DFT results

Formula  Space group  Case  Method  Computed minimum direct energy gap [eV]  experiment
ice VIII (dihydrogen monoxide)  I41/amd  +1% biaxial strain in the (001) plane, other dimensions held  PBE+D3(BJ)  5.573  unstrained H2O (ice, P63/mmc): optical gap = 7.4 eV (ultraviolet absorption edge)